Q: What does rev-vdW-DF2//r2SCAN+rVV10 give for Mo(C6H6)2 adsorbed on model native oxide of Cu: Cu<sub>2</sub>O(100), bridging OH coverage 5.6 per nm² (surface cell area 1.43 nm²) (remark: not checked against measurements; a structure isn't fully relaxed)?
A: The molecular adsorption energy (negative if bound) is -0.72 eV.

Task: estimate the r2SCAN result for an O atom (bonded to 3 Ga; to 2 Ga and 1 Zn without the defect; 3.87 Å from the defect) at an O vacancy holding one H (charge +1; as H on metal; the missing O was bonded to 2 Ga and 1 Zn; nearest metals Ga at 1.9 Å, Ga at 2.0 Å, Ga at 3.2 Å, Ga at 3.3 Å and Zn at 3.5 Å) in Ga-Zn-O in the amorphous phase (Ga:Zn at. ratio 5:1) (remark: such values missed their lab check; a learned potential made the glass).
Answer: quadrupole coupling C_Q of ¹⁷O 5.40 MHz and field-gradient asymmetry η 0.85

Q: What does LAK on r2SCAN geometries give for an O atom (bonded to 1 In, 1 Ga and 1 Zn; 2.55 Å from the defect) at an O vacancy (charge +2; the missing O was bonded to 3 In and 1 Zn; nearest metals In at 2.4 Å, In at 2.4 Å, In at 2.4 Å, Zn at 2.9 Å and In at 3.2 Å) in amorphous In-Ga-Zn-O (In:Ga:Zn = 3:1:2) (remark: such values missed their lab check; a learned potential made the glass)?
A: The quadrupole coupling C_Q of ¹⁷O is 4.95 MHz.

Q: What does DD-r2SCAN give for the aluminum-hydrogen pair (Al<sub>Hf</sub>–H<sub>i</sub>) in m-HfO<sub>2</sub> (lowest-energy structure taken separately for each charge) (remark: not checked against measurements)?
A: The relaxation volume (charge -2, Fermi level at the valence band top) is 1.5 Å³, the relaxation volume (charge -2, Fermi level at the conduction band bottom) is -1.0 Å³, the slope of the formation energy with tensile biaxial strain in the (001) plane (charge -2, Fermi level at the valence band top) is 79 meV/% and the slope of the formation energy with tensile strain under uniaxial stress along [100] (charge -2, Fermi level at the valence band top) is -101 meV/%.

Q: What does r2SCAN give for the indium-carbon pair (In<sub>Si</sub>–C<sub>i</sub>) in c-Si (lowest-energy structure taken separately for each charge)?
A: The lowest principal value of the elastic dipole (positive if it expands the crystal) (charge 0) is -0.1 eV, the middle principal value of the elastic dipole (positive if it expands the crystal) (charge 0) is 13.1 eV and the highest principal value of the elastic dipole (positive if it expands the crystal) (charge 0) is 21.8 eV.

Q: What does rev-vdW-DF2 give for CpH adsorbed on Si-terminated HfSi(210) (axes b < c < a) (remark: this method missed its lab check on binding energies)?
A: The harmonic free energy of adsorption at 10 Pa (200 °C) is 0.18 eV, the harmonic free energy of adsorption at 10 Pa (300 °C) is 0.45 eV and the harmonic free energy of adsorption at 10 Pa (400 °C) is 0.73 eV.

Task: estimate the r2SCAN result for the coherent interface of Al(111) with Ti-terminated TiN(111) (commensurate 1:1 interface supercell, rotated 0°, TiN strained -5.6%/-5.6%) (remark: an idealized interface; the partner is strained, as a thick film wouldn't be).
Answer: lowest formation energy of an interfacial Al vacancy (against bulk Al) 0.65 eV and lowest formation energy of an interfacial Al interstitial (against bulk Al) 3.43 eV

Q: What does RPBE on rescaled PBEsol geometries give for the A-type step on the (111) surface of Rh in Fm-3m (non-reconstructed (223) vicinal slab, 1 ML step height, 10.8 Å terrace width) (remark: such dipoles came out smaller than the few measured ones)?
A: The step dipole moment per period (positive if it lowers the work function) is 0.143 D.

Task: estimate the r2SCAN result for an O atom (of a hydroxyl; neighbours Zn at 1.99 Å (which has 4 O), Zn at 2.04 Å (5 O), Zn at 2.14 Å (5 O); H at 0.984 Å; 0.98 Å from the defect) at interstitial H (charge +1; as a hydroxyl; nearest metals Zn at 2.3 Å, Zn at 2.4 Å, Zn at 2.4 Å, Zn at 2.6 Å and Zn at 2.7 Å) in amorphous In-Ga-Zn-O (In:Ga:Zn = 1:1:4) (remark: such values missed their lab check; a learned potential made the glass; includes a lasting rearrangement of the glass).
Answer: quadrupole coupling C_Q of ¹⁷O -5.44 MHz and field-gradient asymmetry η 0.32

Q: What does LAK give for TiCu<sub>2</sub>P in I4<sub>1</sub>/amd (DFT-r2SCAN optimised crystal structure)?
A: The product ρλ of resistivity and mean free path (constant mean free path, along a) is 15.1 ×10⁻¹⁶ Ω m², the product ρλ of resistivity and mean free path (constant mean free path, along c) is 23.6 ×10⁻¹⁶ Ω m² and the product ρλ of resistivity and mean free path (constant mean free path, from the conductivity's mean over directions) is 17.1 ×10⁻¹⁶ Ω m².

Q: What does r2SCAN on HSE06 geometries give for a silicon dopant on a nitrogen site in wurtzite GaN in P6<sub>3</sub>mc (charge 0, spin 1/2, about C1 symmetry, nucleus: Ga with 4 N at 1.92 to 1.95 Å, 5.0 Å from the atom with the most spin) (remark: the isotropic part lacks core polarization; in a test radical the isotropic part was over 25% off the all-electron value)?
A: The isotropic ⁶⁹Ga hyperfine coupling a is 18.3 MHz and the axial ⁶⁹Ga hyperfine coupling b (A∥ = a + 2b) is 3.50 MHz.

Task: estimate the RPBE on rescaled PBEsol geometries result for a free-standing 0.69 nm thick (110) film of Pt in Fm-3m (5 atomic layers, 300 K, current along [001]) (remark: not checked against measurements).
Answer: ballistic conductance per width (Fermi level shifted by -0.2 eV) 14.1 G₀/nm, ballistic conductance per width (Fermi level shifted by -0.1 eV) 15.8 G₀/nm, ballistic conductance per width (Fermi level shifted by +0.1 eV) 13.0 G₀/nm and ballistic conductance per width (Fermi level shifted by +0.2 eV) 11.1 G₀/nm

Task: estimate the scalar-relativistic r2SCAN result for a neutral Na atom interacting with a neutral Cu atom in vacuum (best candidate found for the electronic ground state).
Answer: highest occupied orbital energy (0.15 Å apart) -2.95 eV, highest occupied orbital energy (0.2 Å apart) -3.28 eV, highest occupied orbital energy (0.25 Å apart) -3.31 eV, highest occupied orbital energy (0.3 Å apart) -5.37 eV, highest occupied orbital energy (0.35 Å apart) -5.03 eV and highest occupied orbital energy (0.4 Å apart) -4.61 eV

Q: What does scalar-relativistic MP2 give for a neutral Na atom interacting with a neutral V atom in vacuum (lowest state identified, atoms colliding head-on, vs. initial relative kinetic energy) (remark: not checked against measurements)?
A: The distance of closest approach (at 10 eV) is 1.406 Å, the distance of closest approach (at 30 eV) is 1.149 Å, the distance of closest approach (at 100 eV) is 0.860 Å, the distance of closest approach (at 300 eV) is 0.606 Å, the distance of closest approach (at 1000 eV) is 0.4109 Å and the distance of closest approach (at 3000 eV) is 0.2576 Å.

Q: What does r2SCAN+rVV10 give for polar orthorhombic (Pca21) ZrO<sub>2</sub> with Ti on 6.25% of the cation sites (film orientation (111), biaxial strain +1%, one Zr<sub>30</sub>Ti<sub>2</sub>O<sub>64</sub> SQS, switching path: uniform, via Pbcm, oxygen through the cation planes)?
A: The mean travel of the anions relative to the cations is 0.744 Å and the effective charge of an anion over its travel is -2.03 e.

Task: estimate the r2SCAN result for a Zn atom (bonded to 4 O; 3.59 Å from the defect) at interstitial H (charge -1; as H on metal; nearest metals Zn at 1.6 Å, Ga at 1.9 Å, Zn at 2.7 Å, Zn at 3.0 Å and Zn at 3.6 Å) in amorphous InGaZnO4 (remark: not checked against measurements; a learned potential made the glass; usually not the lowest form at this charge; without the cell's charged background, about 0.2 eV higher per unit of positive charge; with the core hole its sign may differ).
Answer: initial-state Zn 1s binding-energy shift (relative to its element's mean in the defect-free film) -0.23 eV and initial-state Zn 1s binding-energy shift (relative to the same atom without the defect) 0.03 eV

Q: What does PBEsol on r2SCAN+rVV10 geometries give for perovskite SrTiO3 with 1 Sn for Ti in 8 formula units (stress-free, space group R3, pseudocubic axes a ≤ b ≤ c) (remark: not checked against measurements)?
A: The mean Born effective charge of Sn along a is 5.09 e, the mean Born effective charge of Sn along b is 5.09 e, the mean Born effective charge of Sn along c is 5.09 e, the mean Born effective charge of O along a is -3.04 e, the mean Born effective charge of O along b is -3.04 e and the mean Born effective charge of O along c is -3.04 e.

Task: estimate the r2SCAN result for CSL Σ3 asymmetric tilt grain boundary (11 11 -1)/(115), common axis [1-10], in fcc copper (remark: not checked against measurements; may depend on the cell's size).
Answer: work of separation 3.26 J/m²

Task: estimate the r2SCAN+rVV10 result for tricarbonyl(trimethylenemethane)ruthenium adsorbed on a full inhibitor layer of butanal (bound by butanal → C4H7O* + ½ H2; 5.9 per nm²), less one molecule per cell, on bare Mo(110) slab (surface cell area 1.54 nm²).
Answer: shortest distance from the molecule's C to an inhibitor's H 2.71 Å, height of the precursor's Ru above the undisturbed layer's top heavy atom 2.5 Å and net Bader charge of the adsorbed molecule -0.02 e

Q: What does r2SCAN+rVV10 give for a Cl atom (bonded to Si of the surface) of reacted BCl3 (split into CH3BCl2 (with CH3 from the slab, with no bond to the surface) and Cl (on Si)) on (101) face of alpha-cristobalite SiO<sub>2</sub> with 2.4 O-bound trimethylsilyl groups and 2.4 OH groups per square nanometre (adsorbate coverage of 0.61 per nm²) (remark: one of several forms of this termination; other products may be lower)?
A: The bond length Cl-Si (to the surface) is 2.08 Å and the height above the adsorbate-free surface's top heavy atom is -0.7 Å.

Task: estimate the PBE0-D3(BJ)/SMD//B3LYP-D4 with no outer waters result for the aqueous conversion of [Cu(C6H5N3)(H2O)2]⁺ (distorted T-shaped, singlet, ligand bound by 1 ring N, protonated at ring N) to [Cu(C6H5N3)(H2O)]⁺ (linear, singlet, ligand bound by 1 ring N, protonated at ring N) (balanced by liquid water; ligand, in any protonation state: benzotriazole) (remark: not checked against measurements).
Answer: standard Gibbs energy change at 25 °C 0.8 kJ/mol

Q: What does RPBE//rev-vdW-DF2 give for the reaction CH<sub>2</sub>CC* + O* → CHCC* + OH* on the Co(0001) surface (remark: not checked against measurements)?
A: The reaction energy (each species adsorbed separately) is 0.57 eV.

Q: What does PBEsol give for Hf<sub>0.5</sub>Zr<sub>0.5</sub>O<sub>2</sub>:Mg (3.12 cat%) in the monoclinic P21/c phase with compensating V_O on 1.56% of sites (epitaxially strained to the (001) plane of the polar phase at 0% biaxial strain, in its own lowest-energy orientation, single Zr<sub>16</sub>Hf<sub>15</sub>MgO<sub>63</sub> SQS) (remark: not checked against measurements)?
A: The shortest edge of the pseudocubic cell is 5.033 Å, the middle edge of the pseudocubic cell is 5.234 Å and the longest edge of the pseudocubic cell is 5.277 Å.

Task: estimate the r2SCAN+rVV10 result for a C atom (in C3H7ClSi; bonded to 2 H and 2 C) of reacted Si(nPr)Cl3 (split into C3H7ClSi (on O and Ru) and 2 × Cl (on Ru)) on Ru(0001), with a quarter layer of O in hcp hollows (2×2) (coverage 0.99 per nm²) (remark: other products may be lower).
Answer: bond length C-H 1.09 Å, shortest bond length C-C 1.52 Å, longest bond length C-C 1.53 Å and height above the adsorbate-free surface's top heavy atom 3.0 Å